Computed values

- W(110) with subsurface interstitial F, adsorbate density 5.3 F nm⁻² (3/cell), lowest-energy position of the weakest-bound atom for depths from 2.15 to 4.3 Å, remaining adsorbates on the surface: r2SCAN+rVV10 on rescaled rev-vdW-DF2 geometries (remark: the same calculation in rev-vdW-DF2 missed its lab check on pure metals) energy relative to adsorbed F 6.51 eV